Calculated properties

According to DFT-r2SCAN, CsAlCl4 (space group Pnma) has a theoretical largest Eg near the Fermi energy of 6.244 eV and a theoretical occupied-unoccupied gap of 6.244 eV.
At the DFT-PBEsol level, a substitutional As impurity at the O site in rhombohedral BiFeO3 (space group R3c) (1 in 18) shows a lattice parameter a of 5.597 Å, a cell length c of 14.13 Å, a mean distance between the dopant and its 4 nearest neighbours of 2.616 Å and a relative change in volume per atom of 5.098 %.